{"formula": "HfSe2 (0001)/hexagonal GaN (0001)A stack", "xc": "r²SCAN+rVV10 with HSE06 band edges", "valence offset (film less substrate) [eV]": 2.58, "conduction offset (film less substrate) [eV]": 0.383}